Simulation summary

Calculations on 6R-TaSe2 in R3m with rVV10 yield a density of states within about 0.4 eV of the Fermi energy of 0.575 states/eV per atom.
Calculations on the (1 0 0) surface plane of Ru₂LaGe₂ in I4/mmm (film thickness 6.4 Å) with r2SCAN meta-GGA yield a work function Φ of 4.08 eV.
With DFT (PBEsol), we obtain for ruthenium oxide in P4₂/mnm a density of states within about 0.4 eV of the Fermi energy of 0.683 states/eV per atom.
Calculations on the (112̄0) surface plane of ZnCd₃S₂Te₂ in P3m1 (film thickness 10.7 Å) with N12-SX yield a CBM depth below vacuum of 3.53 eV.
Calculations on an aluminum-for-cadmium substitution (Al_Cd) (site 5 of 5) in Zn₂Cd₅S₇ in P1 (1-in-10 replacement) with HSE06 hybrid DFT yield a calculated largest Eg near the Fermi energy of 2.179 eV and a calculated HOMO-LUMO gap of 0.000 eV.
With r2SCAN meta-GGA, we obtain for the (1 1 0) surface plane of Pd₃Sr₂ in Cmce (film thickness 7.2 Å) a work function Φ of 3.16 eV.
With HSE06 hybrid DFT, we obtain for an oxygen-for-carbon substitution (O_C) (next to 3 Al and 3 Ti) in Ti₃Al₄C₆ in R3̄m (x_O = 16.7%) (remark: doubtful: the average over energy may be far from the value at the Fermi level itself, and can even change the other way) a density of states within about 0.4 eV of the Fermi energy of 0.163 states/eV per atom.
Calculations on a lanthanum-for-barium substitution (La_Ba) in BaI₂O₆ in C2/c (1-in-4 replacement) with MACE-MPA-0+D3(BJ) (machine-learned potential) yield an energy of substitution of -2.37 eV.
Calculations on the (1 0 1) surface plane of AlTlPo₂ in I4/mcm (film thickness 10.7 Å) with DFT (PBEsol) yield a surface energy γ of 0.38 J/m2.
Calculations on the (1 0 1) surface plane of Cs₂TeCl₄Br₂ in I4/mmm (film thickness 12.2 Å) with HSE06 hybrid DFT yield an average distance from each atom to its closest neighbor of 2.837 Å, a separation of the film's two opposite outermost atomic planes of 9.650 Å and a shortest interatomic contact of 2.529 Å.
With r2SCAN+SOC, we obtain for the (1 0 0) surface plane of Mo₄WNb in Cmm2 (film thickness 4.7 Å) a work function Φ of 3.94 eV.
Calculations on the (1 0 0) surface plane of Al₄InPSb₄ in I4̄ (film thickness 14.4 Å) with WC (remark: doubtful: it includes the strain energy of another functional's geometry) yield a surface energy γ of 0.94 J/m2.
Calculations on a palladium-for-copper substitution (Pd_Cu) (14-fold site) in In₂Cu₁₇ in R3̄m (1-in-34 replacement) with r2SCAN meta-GGA yield an energy of substitution of -0.67 eV.
Calculations on a bismuth-for-tellurium substitution (Bi_Te) (next to 2 Cu and 2 Zr) in ZrCu₂Te₃ in C2/m (1-in-12 replacement) with N12 (remark: doubtful: it includes the strain energy of another functional's geometry) yield an energy of substitution of 1.59 eV.
With r2SCAN+SOC, we obtain for the (0 1 0) surface plane of Ga₂Pd₆Sc in C2/m (film thickness 4.5 Å) (remark: doubtful: it includes the strain energy of another functional's geometry) a surface energy γ of 1.20 J/m2.
With HSE06 hybrid DFT, we obtain for a tin-for-indium substitution (Sn_In) in In₂MgSr₂ in P4/mbm (1-in-12 replacement) an energy of substitution of -0.53 eV.
With HSE06 hybrid DFT, we obtain for the (10-10) surface of W6Ag in R-3 (3.4 Å film) a work function Φ of 4.73 eV.
Calculations on BiPt₂SbAs₂ in P2₁ with r2SCAN meta-GGA yield a R(589 nm) of 55.98 %, an Im(ñ) at 589 nm of 3.078, an optical constant n at 193 nm of 1.437 and an Im(ñ) at 193 nm of 2.317.
With HISS+SOC, we obtain for the (11-20) surface of MgCdSeTe in R3m (8.8 Å film) a calculated band-gap energy of 2.88 eV.
Calculations on the (001) surface of Ta2Ti3C5 in Immm (7.7 Å film) with HSE06 hybrid DFT yield a work function Φ of 3.72 eV.
Calculations on Ga substituting for Zn in SrAu3Zn2 in P6/mmm (1 in 12) with r2SCAN+SOC (remark: doubtful: it includes the strain energy of another functional's geometry) yield an energy of substitution of -0.01 eV.
With HSE06 hybrid DFT, we obtain for H substituting for N in Ti7GaN2 in Fm-3m (1 in 8) (remark: doubtful: it includes the strain energy of another functional's geometry) an energy of substitution of 3.30 eV.
Calculations on a silver-for-platinum substitution (Ag_Pt) in PtLaAs in P6₃/mmc (1-in-8 replacement) with MS-PBEl yield a density of states within about 0.4 eV of the Fermi energy of 0.445 states/eV per atom.
Calculations on a free-standing 2D crystal of Ta₃TeI₇ in P6₃mc (1 layer thick) with optB88-vdW (remark: doubtful) yield an ionisation energy of 5.33 eV.
Calculations on a free-standing 2D crystal of niobium oxydibromide in C2 (1 layer thick) with rVV10 yield a CBM depth below vacuum of 5.00 eV.
Calculations on a neutral nickel interstitial (Niᵢ) in Al₅NiHf in P4/mmm (pure-element reservoirs, 28-atom supercell) with HSE06 hybrid DFT (remark: doubtful: it includes the strain energy of another functional's geometry) yield an E_form of -0.64 eV.
With BLYP, we obtain for the (1 0 0) surface plane of tripotassium vanadate in I4̄2m (film thickness 13.9 Å) an ionisation energy of 4.16 eV.
With HSE06 hybrid DFT, we obtain for the (0 0 1) surface plane of SnAu in Pnma (film thickness 8.3 Å) a density of states within about 0.4 eV of the Fermi energy of 0.357 states/eV per atom.
Calculations on AuPd₈Fe₂ in C2/m with r2SCAN meta-GGA yield a shortest interatomic contact of 2.621 Å.
With r2SCAN meta-GGA, we obtain for a tin-for-antimony substitution (Sn_Sb) (6-fold site) in a sheet of Bi₂Sb₂S₃Se₃ (1-in-12 replacement) (remark: doubtful: it includes the strain energy of another functional's geometry) an energy of substitution of -0.11 eV.
With MS0, we obtain for Pu2O2S in P-3m1 a maximum spin magnetic moment on a single atom of 5.002 μB.
Calculations on the (112̄0) surface plane of Al₄Cu₂Ti in R3m (film thickness 4.2 Å) with SG4 (remark: doubtful: it includes the strain energy of another functional's geometry) yield a surface energy γ of 1.52 J/m2.